compound & symmetry & system & theory & remark & result \\
\hline
gold(III) phosphate & C2/c & substitutional germanium impurity at the gold site (Ge$_{\mathrm{Au}}$), 1 in 6 & DFT (PBEsol) & - & total magnetization of the cell 1 μ_B; max. atomic spin moment m$_{s}$ 0.480 μ_B \\
manganese(II) oxide & R$\bar{3}$m & neutral vacancy on the manganese sublattice (V$_{\mathrm{Mn}}$), under -3.6% of biaxial strain in the (0001) plane, 28-atom cell & AM05+U & - & total magnetization of the cell 3 μ_B; max. atomic spin moment m$_{s}$ 4.591 μ_B \\
Sr2CN2F2 & P-3m1 & S substituting for F, 1 in 8 & DFT (PBEsol) & - & total magnetization of the cell 1 μ_B; max. atomic spin moment m$_{s}$ 0.353 μ_B \\
SnCdAg$_{2}$Se$_{4}$ & I$\bar{4}$2m & substitutional phosphorus impurity at the selenium site (P$_{\mathrm{Se}}$), 1 in 20 & hybrid DFT (HSE06) & - & total magnetization of the cell 1 μ_B; max. atomic spin moment m$_{s}$ 0.347 μ_B \\
Lu2ScAlO6 & C2/m & Zr substituting for Sc, 1 in 4 & DFT (PBEsol) & - & total magnetization of the cell 0.926 μ_B; max. atomic spin moment m$_{s}$ 0.228 μ_B \\
4H-silicon carbide & P6$_{3}$mc & substitutional rhodium impurity at the silicon site (Rh$_{\mathrm{Si}}$) (site 2 of 2), 1 in 16 & DFT (r2SCAN) & doubtful & total magnetization of the cell 0.245 μ_B; max. atomic spin moment m$_{s}$ 0.097 μ_B \\
MnMg$_{3}$N$_{3}$ & Cmcm & substitutional carbon impurity at the nitrogen site (C$_{\mathrm{N}}$) (6-fold site), 1 in 12 & MVS & - & total magnetization of the cell 1 μ_B; max. atomic spin moment m$_{s}$ 2.036 μ_B \\
AlWO$_{4}$ & C2/m & substitutional scandium impurity at the tungsten site (Sc$_{\mathrm{W}}$), 1 in 6 & DFT-LDA & - & total magnetization of the cell 1 μ_B; max. atomic spin moment m$_{s}$ 0.355 μ_B \\
AlV$_{2}$Nb & Fm$\bar{3}$m & substitutional molybdenum impurity at the niobium site (Mo$_{\mathrm{Nb}}$), 1 in 8 & hybrid DFT (HSE06) & doubtful & total magnetization of the cell 0.500 μ_B; max. atomic spin moment m$_{s}$ 2.352 μ_B \\
VTaO$_{5}$ & Pnma & substitutional bromine impurity at the oxygen site (Br$_{\mathrm{O}}$) (site 1 of 4), 1 in 20 & DFT (r2SCAN) & - & total magnetization of the cell 1 μ_B; max. atomic spin moment m$_{s}$ 0.623 μ_B \\
IrMgNa$_{2}$O$_{4}$ & P2/m & substitutional nitrogen impurity at the oxygen site (N$_{\mathrm{O}}$) (6-fold site), 12.5% N & hybrid DFT (HSE06) & - & total magnetization of the cell 3 μ_B; max. atomic spin moment m$_{s}$ 0.759 μ_B \\
Al$_{2}$GaPSb$_{2}$ & P3m1 & substitutional sulfur impurity at the phosphorus site (S$_{\mathrm{P}}$) (next to 3 Al and 1 Ga), 1 in 6 & AM05 & doubtful & total magnetization of the cell 0.375 μ_B; max. atomic spin moment m$_{s}$ 0.019 μ_B \\
ScGe$_{2}$TaO$_{8}$ & I$\bar{4}$m2 & neutral hydrogen in an interstitial position (H$_{\mathrm{i}}$), 24-atom cell & DFT (PBEsol) & - & total magnetization of the cell 0.926 μ_B \\
Al$_{4}$CdP$_{4}$Se & R3m & substitutional antimony impurity at the selenium site (Sb$_{\mathrm{Se}}$), 1 in 4 & DFT (r2SCAN) & doubtful: the moment doesn't fit the electron count, so bands are partly filled on this k-mesh & total magnetization of the cell 0.778 μ_B; max. atomic spin moment m$_{s}$ 0.223 μ_B \\
Ca2AgO6I & R3 & Pd substituting for Ag, 1 in 4 & WC & - & total magnetization of the cell 1 μ_B; max. atomic spin moment m$_{s}$ 0.692 μ_B \\
CaGe2O5 & P-1 & Nb substituting for Ca, 25% Nb & TASK & doubtful: the moment doesn't fit the electron count, so bands are partly filled on this k-mesh & total magnetization of the cell 2.333 μ_B; max. atomic spin moment m$_{s}$ 1.850 μ_B \\
AlInSe$_{3}$ & - & substitutional arsenic impurity at the selenium site (As$_{\mathrm{Se}}$) (next to 3 Al) in a sheet, 8.33% As & DFT (r2SCAN) & doubtful: the moment doesn't fit the electron count, so bands are partly filled on this k-mesh & total magnetization of the cell 0.778 μ_B; max. atomic spin moment m$_{s}$ 0.122 μ_B \\
PtN2 & Pa-3 & Mn substituting for Pt, 1 in 16 & DFT (PBEsol) & - & total magnetization of the cell 3 μ_B; max. atomic spin moment m$_{s}$ 2.770 μ_B \\
In$_{3}$PAs$_{2}$ & Cm & neutral vacancy on the indium sublattice (V$_{\mathrm{In}}$) (site 5 of 6), 36-atom cell & B1WC & doubtful & total magnetization of the cell 1.001 μ_B \\
CoSeBr & Pmmn & neutral Co-on-Se antisite, 24-atom cell & hybrid DFT (HSE06) & - & total magnetization of the cell 5 μ_B; max. atomic spin moment m$_{s}$ 2.142 μ_B \\
Ga3AlN4 & Pmm2 & C substituting for N (next to 1 Al and 3 Ga), 1 in 16 & r²SCAN+D3(BJ)-ATM & - & total magnetization of the cell 1 μ_B; max. atomic spin moment m$_{s}$ 0.410 μ_B \\
Heusler FeCo$_{2}$Si & - & substitutional antimony impurity at the cobalt site (Sb$_{\mathrm{Co}}$), 1 in 16 & hybrid DFT (HSE06) & doubtful & total magnetization of the cell 50 μ_B \\
SnLi$_{2}$I$_{4}$ & P$\bar{1}$ & substitutional bismuth impurity at the tin site (Bi$_{\mathrm{Sn}}$), 1 in 5 & DFT (r2SCAN) & - & total magnetization of the cell 1 μ_B; max. atomic spin moment m$_{s}$ 0.541 μ_B \\
thortveitite-type indium germanate & - & substitutional nickel impurity at the indium site (Ni$_{\mathrm{In}}$), 1 in 6 & r²SCAN+rVV10 & - & total magnetization of the cell 3 μ_B; max. atomic spin moment m$_{s}$ 2.038 μ_B \\
GdNaSe$_{2}$ & R$\bar{3}$m & substitutional sulfur impurity at the selenium site (S$_{\mathrm{Se}}$), 7.14% S & DFT (r2SCAN) & - & total magnetization of the cell 49 μ_B; max. atomic spin moment m$_{s}$ 7.019 μ_B \\
NbAg$_{3}$Se$_{2}$Te$_{2}$ & Cmm2 & substitutional zinc impurity at the silver site (Zn$_{\mathrm{Ag}}$) (site 2 of 2), 1 in 12 & DFT (r2SCAN) & - & total magnetization of the cell 1 μ_B; max. atomic spin moment m$_{s}$ 0.365 μ_B \\
KRuTeO6 & P312 & neutral Ru interstitial, 27-atom cell & r²SCAN+D3(BJ) & not the ground state & total magnetization of the cell 7 μ_B; max. atomic spin moment m$_{s}$ 1.270 μ_B \\
Lu2Si2O7 & P41212 & neutral Si vacancy, 44-atom cell & PBEsol+SOC & - & total magnetization of the cell 1.998 μ_B; max. atomic spin moment m$_{s}$ 0.712 μ_B; magnitude of the largest atomic orbital magnetic moment 0.007 μ_B \\
Zn2TiO4 & P4322 & Ga substituting for Zn (4-fold site), 1 in 8 & r²SCAN+D3(BJ)-ATM & - & total magnetization of the cell 1 μ_B; max. atomic spin moment m$_{s}$ 0.341 μ_B \\
rhombohedral CaUO$_{4}$ & - & neutral vacancy on the uranium sublattice (V$_{\mathrm{U}}$), 24-atom cell & DFT (PBEsol) & - & total magnetization of the cell 6 μ_B; max. atomic spin moment m$_{s}$ 1.029 μ_B \\
Fr2MnCl4 & I4/mmm & Br substituting for Cl (next to 1 Mn), 1 in 16 & DFT (r2SCAN) & - & total magnetization of the cell 0.000 μ_B; max. atomic spin moment m$_{s}$ 4.536 μ_B \\
MoNbV$_{2}$Te$_{8}$ & Pmm2 & substitutional tin impurity at the vanadium site (Sn$_{\mathrm{V}}$) (site 1 of 2), 1 in 4 & rVV10 & doubtful & total magnetization of the cell 3.82 μ_B \\